Q: What does rev-vdW-DF2 give for ring adsorbate cyclo[CH2CH2CH2CH2CH2CH2CH2CH2] on θ-CuAl2(101) (Al/Cu-terminated) (remark: this method missed its lab check)?
A: The adsorption energy E_ads (negative = bound) is -0.51 eV and the E_f (vs. CH4(g), H2(g)) is 4.96 eV.

Q: What does PBEsol ΔSCF on r²SCAN geometries give for the Mg–S complex (Mg_B–S_N) in zinc-blende BN (charge 0, atom: S with 3 B at 1.78 Å and 1 Mg at 2.16 Å, part of the defect) (remark: such values missed their lab check, which had only other elements)?
A: The ΔEB(S 2p) relative to S_N (q = +1) is -1.76 eV.

Q: What does HSE06 ΔSCF on r²SCAN+rVV10 geometries give for a C atom (bonded to 3 H and N; one of 3 alike) of intact adsorbed NMe3 on clean m-ZrO2(-111) (adsorbate coverage of 0.75 per nm²) (remark: its lab check passed, but had no case like this)?
A: The C 1s binding energy (referenced to the vacuum level of the adsorbate-free surface, calibrated to one measured line) is 291.18 eV.

Q: What does transition-state theory on HSE06-D3(BJ)//r²SCAN+rVV10 with a CCSD(T) cluster correction give for the etch step (*N)2(*NH)SiH + HF(g) + H2O(g) → (*N)2SiHF···*NH2 + H2O(g) (HF adding across the Si-N back bond (to *NH), with H2O as the proton's relay) on β-Si3N4(0001) at 6.0 Si-H/nm² plus 6.0 NH/nm² (supercell cross-section 1.50 nm²) (remark: r2SCAN+rVV10 missed its lab check on barriers; a lower path may exist)?
A: The common logarithm of the rate coefficient in s⁻¹ for crossing the barrier from the adsorbed state at 25 °C is -10.9, the common logarithm of the rate coefficient in s⁻¹ for crossing the barrier from the adsorbed state at 250 °C is -1.5 and the common logarithm of the rate coefficient in s⁻¹ for crossing the barrier from the adsorbed state at 600 °C is 3.4.

Q: What does RPBE give for diffusion of the pair of substitutional Al and a vacancy on Si sites along the (114)[1-10] symmetric tilt grain boundary in C11b WSi2 (remark: not checked against measurements)?
A: The energy barrier to migration along [1-10] is 1.74 eV, the energy barrier to migration along [22-1] is 2.86 eV, the lowest activation energy for migration along the boundary minus that in the bulk is 1.12 eV and the migration barrier in the easiest direction minus the bulk's, plus the segregation energy is -0.69 eV.

Q: What does DFT (r2SCAN) give for interstitial N next to a vacancy of Ta in Ta2Si [I4/mcm]?
A: The defect relaxation volume (192-site supercell) is -1.5 Å3, the nearest defect atom–Ta distance is 2.05 Å, the N defect to vacant-site-center distance is 1.52 Å and the Q_Bader(N), defect atom is -1.55 e.

Q: What does DD-PBE0 on HSE06 geometries give for Co on Al's site in wurtzite AlN [P63mc] (charge 0, spin 2, about Cs symmetry, nucleus: Al with 4 N at 1.89 to 1.90 Å, 3.11 Å from the atom with the most spin, mean of 2 alike)?
A: The net spin within the atom's Voronoi cell is 0.011 electrons.

Q: What does r²SCAN+rVV10 with HSE06 band edges + a polaron self-interaction correction give for Pd on the In site in ordered In0.75Al0.25As [No. 215] (chemically ordered alloy, elemental reservoirs (Δμi = 0 for all species)) (remark: not checked against measurements)?
A: The E_form (EF at midgap) is 1.93 eV and the equilibrium charge state for a mid-gap Fermi level is 0.00 e.

Task: estimate the DD-r²SCAN result for Mg on the Cu site in cuprite Cu2O (net magnetization 1 μB (q = 0), 0 μB (q = -1), metastable geometry for q = -1) (remark: it has rearranged away from the named sites; such barriers missed their lab check, and real ones can be far lower).
Answer: electron capture barrier Eb (classical, CCD, initial charge state q = 0) 0.00 eV and Eb (Marcus), electron capture, q = 0 0.00 eV

Task: estimate the rev-vdW-DF2 result for the reaction Ni(EtCp)2* → Ni(EtCp)* + (EtCp)* on Ni/Si-terminated NiSi(111) precovered with 2.6 H per nm² (1.54 nm² cell) (remark: DFT didn't follow the whole path).
Answer: length of the breaking Ni-C bond in the transition state 2.92 Å, absolute value of the transition-state imaginary frequency, frozen slab 72 1/cm, net charge on the adsorbate at the saddle point (Bader partitioning) -1.51 e and ΔE_ZPE‡ for the forward reaction -0.09 eV

Q: What does r²SCAN ΔSCF on r²SCAN+rVV10 geometries give for a C atom (bonded to 3 H and Hf, and to 2 Ru of the surface) of intact adsorbed HfCp2Me2 on bare Ru(0001) slab (adsorbate coverage of 0.99 per nm²) (remark: not checked against measurements; partly dissociated, with a bond stretched by over 18%)?
A: The core-level C 1s binding-energy shift (relative to C bonded to 3 H and Hf in gaseous HfCp2Me2, after adding the adsorbate-free surface's work function) is 1.33 eV, the initial-state part of the C 1s shift (relative to C bonded to 3 H and Hf in gaseous HfCp2Me2, after adding the adsorbate-free surface's work function) is 4.07 eV and the final-state (screening) part of the C 1s shift (relative to C bonded to 3 H and Hf in gaseous HfCp2Me2, after adding the adsorbate-free surface's work function) is -2.74 eV.

Task: estimate the ωB97M-V//ωB97X-D3(BJ) result for the precursor complex for gas-phase protolysis, MoOCl4 + CH3C(O)OH → MoO(CH3C(O)O)Cl3 + HCl (spin-zero state) (remark: not checked against measurements).
Answer: enthalpy minus the summed enthalpies of the isolated reactants, all at 298 K -72.9 kJ mol⁻¹

Task: estimate the DFT (r2SCAN) result for a Ga atom (bonded to 4 O; 3.40 Å from the defect) at an O vacancy holding one H (charge -1; as H on metal; the missing O was bonded to 1 In, 1 Ga and 1 Zn; nearest metals Zn at 1.7 Å, Ga at 1.9 Å, In at 2.6 Å, Ga at 3.0 Å and Ga at 3.4 Å) in amorphous In-Ga-Zn oxide (In:Ga:Zn = 1:2:1) (remark: not checked against measurements; a learned potential made the glass; it may ionize in a larger cell; metals trap two of the electrons, and in HSE06 such forms are almost never as stable as charge +1; without the cell's charged background, about 0.2 eV higher per unit of positive charge; with the core hole its sign may differ).
Answer: initial-state Ga 1s binding energy relative to the average for gallium in the defect-free film -0.19 eV and ΔEB(Ga 1s, initial state) with respect to the same site in the defect-free cell -0.19 eV

Q: What does r²SCAN+rVV10//rev-vdW-DF2 give for Al(iPr-amd)(CH3) adsorbed on Al-terminated NiAl(100) (iPr-amd: N,N'-diisopropylacetamidinate) (remark: the same calculation in rev-vdW-DF2 missed its lab check)?
A: The formation energy ΔEf with respect to solid aluminum and gaseous CH4, NH3 and H2 is 4.62 eV.

Task: estimate the r²SCAN molecular dynamics result for one impact of a neutral 15 eV Ar atom on monolayer of WS2 (incident along the normal, aimed at a point 0.1 Å from the highest atom, which is S, on a line that passes 0.10 Å from S at the top and 1.73 Å from W 1.6 Å below the top, slab at 0 K) (remark: not checked against measurements; one trajectory, not a mean).
Answer: exit energy of the reflected Ar 4.63 eV, E_f/Ei of the scattered Ar 30.9 %, θ_out of reflected Ar w.r.t. the surface normal 10 degrees and scattering angle θ of reflected argon (from the direction of incidence) 170 degrees

Q: What does ωB97M-V/C-PCM//B3LYP-D4 give for Ge-Ge scission by NH2O⁻(aq) (Ge model cluster: GeH2(OH)-GeH3) (explicit solvation by 3 further H2O, 1 mol dm⁻³ etchant, by an associative mechanism) (remark: this method missed its lab check; ωB97M-V's barriers for Ge and SiGe are far above those from measured etch rates)?
A: The largest free energy barrier at 25 °C measured from the reactants or any preceding minimum is 63.8 kJ mol⁻¹ and the log10(k_Eyring/s⁻¹) per bond at 25 °C with 1 mol/L etchant is 1.6.